| compound | symmetry | system | method | result |
|---|---|---|---|---|
| tetragonal Ag6SnSb | No. 123 | neutral Sb vacancy (VSb), supercell size: 32 atoms | HISS | density of states within about 0.4 eV of the Fermi level 0.236 states/eV per atom |
| orthorhombic Cd2OS | No. 36 | neutral S vacancy (VS), supercell size: 32 atoms | PBEsol | density of states within about 0.4 eV of the Fermi level 0.012 states/eV per atom |
| rhombohedral Sc4Pt2AgZn | No. 166 | (11-20) surface, t_film = 9.3 Å | HSE06 | density of states within about 0.2 eV of the Fermi level 0.634 states/eV per atom |
| tetragonal PdNiSn4 | No. 123 | - | HSE06 | calculated band gap 0.00 eV |